Simulation summary

## K3NaTh2O6 [C2/c], N on O's site, site 8f at 0.15 0.27 0.65
r²SCAN with HSE06 band edges results
number of unpaired electrons (q = +1): 2
number of unpaired electrons (q = 0): 1
number of unpaired electrons (q = -1): 0.00

## SrCd2As2 [P-3m1], (10-11) surface, ending in Cd over As
r²SCAN+rVV10 results
surface energy per unit area: 0.59 J/m²

## LaNiC$_2$ [Amm2], (011) surface plane, La-terminated, with C beneath and, on the other side, Ni-terminated, with C beneath
r2SCAN meta-GGA results
average surface formation energy: 1.56 J/m²
mean direction-averaged surface stress (tensile positive): 1.0 N/m

## Ba$_8$Al$_{10}$O$_5$(BO$_3$)$_{12}$ [P$\bar{1}$], (101) surface plane, terminated by 2 Al (out of Al$_2$O$_3$B$_3$), with 2 O (out of O$_3$B), 2 O, OB (out of O$_3$B), O$_3$B$_3$ (out of Al$_2$O$_3$B$_3$) and O beneath, from the bulk band edges
HSE06 hybrid DFT results
E$_{vac}$ − E$_{CBM}$: 1.75 eV

## MgO, Ga$_{Mg}$–Sc$_{Mg}$
HSE06 hybrid DFT results
metastable (2+/+) charge transition level above the VBM: 5.38 eV
metastable (2+/+) charge transition level below the CBM: 1.16 eV
metastable (+/0) charge transition level above the VBM: 4.89 eV
metastable (+/0) charge transition level below the CBM: 1.65 eV

## Cu2SiSeS2 [Imm2], Cu on Si's site
r²SCAN with HSE06 band edges results
remark: further charges may be stable
(0/-) charge transition level above the VBM: 0.10 eV
(0/-) charge transition level below the CBM: 1.16 eV

## HfO2 [Pca21], In migration by the interstitial mechanism, polar orthorhombic, charge +3
r2SCAN meta-GGA results
remark: r2SCAN's barrier changed by +0.53 eV from the smaller supercell to the larger, so it may not be converged in the cell's size
migration energy (E$_m$) parallel to [0 0 1]: 2.17 eV
upper limit of the migration energy within the (0 1 0) plane: 2.42 eV
upper bound on the 3D migration barrier: 2.80 eV

## Ge$_{0.333}$Si$_{2.667}$N$_4$ [P6$_3$/m], random mixed crystal
r2SCAN meta-GGA results
average first-neighbour Ge–N interatomic distance: 1.82 Å
average first-neighbour Si–N interatomic distance: 1.74 Å